At the LAK with a full core hole on r²SCAN geometries level, an O atom (neighbours Ga at 1.84 Å (which has 4 O), Zn at 1.93 Å (4 O), Zn at 2.05 Å (4 O), Zn at 2.27 Å (6 O)) in amorphous InGaZnO4 (a-InGaZnO4) (no defects, quench #7, broadening = 1 eV, energy calibrated to expt. ZnO peak) (remark: such values missed their lab check; a learned potential made the glass) shows a photon energy at which the O K-edge absorption cross section first reaches 0.25 Mb of 532.38 eV, a spectral centroid Ec of the oxygen K-edge absorption in the range 528 to 548 eV of 538.64 eV, an energy of the 1st of 3 peaks in the oxygen K-edge X-ray absorption spectrum of 535.0 eV, an O K-edge absorption peak energy (2nd of 3 peaks) of 537.0 eV and an energy of the 3rd of 3 peaks in the O K-edge XAS spectrum of 541.3 eV.
At the r²SCAN with a full core hole level, an O atom (neighbours Zn at 1.92 Å (which has 4 O), Zn at 1.99 Å (4 O), Zn at 2.13 Å (5 O), In at 2.18 Å (6 O)) in a-InGaZnO (In:Ga:Zn = 5:1:6) (no defects, quench #2, broadening = 1 eV, energy calibrated to expt. ZnO peak) (remark: such values missed their lab check; a learned potential made the glass) shows a photon energy at which the O K-edge absorption cross section first reaches 0.25 Mb of 531.82 eV, a spectral centroid Ec of the oxygen K-edge absorption in the range 528 to 548 eV of 538.58 eV, an energy of the 1st of 3 peaks in the oxygen K-edge X-ray absorption spectrum of 534.0 eV, an O K-edge absorption peak energy (2nd of 3 peaks) of 537.4 eV and an energy of the 3rd of 3 peaks in the O K-edge XAS spectrum of 540.3 eV.